{"formula": "berndtite (SnS2)", "sg": "P-3m1", "case": "freestanding sheet, 3 layers", "observed": "bulk SnS2 (CdI2 type (C6), P-3m1): smallest direct gap = 2.88 eV (direct transition, optical absorption)", "xc": "PBEsol+D3(BJ)", "theoretical minimum direct band gap [eV]": 1.647}
{"formula": "Al3 As1 Sb2", "sg": "P-4m2", "case": "neutral Al self-interstitial (Al_i), 24-atom cell, from the pure elements", "xc": "MACE-MPA-0 (machine-learned potential)", "ΔEf [eV]": 1.6}